Computed values

crystal	system	method	remark	ΔBE(Zn 2p3/2) vs. the substrate peak [eV]
fluorinated wurtzite ZnO(10-10), with 11.9 F per nm²	surface Zn atom (bonded to 2 O and F, and to F of the adsorbate; 2.6 Å below the adsorbate-free surface's top heavy atom) beside intact adsorbed MoF6, coverage 0.75 per nm²	HSE06 ΔSCF on r2SCAN+rVV10 geometries	its lab check passed, but had no case like this; the surface is metastable, as it has a lower form; partly dissociated, with a bond stretched by over 18%; at best metastable, as a reacted form is lower; a bond of the surface opens	0.99